Computed values

copper indium gallium telluride Cu2InGaTe4 (I-4) | DFT (r2SCAN) | highest principal lattice thermal conductivity (LTC) at 300 K from an r2SCAN phonon BTE calculation 7.91 W/m-K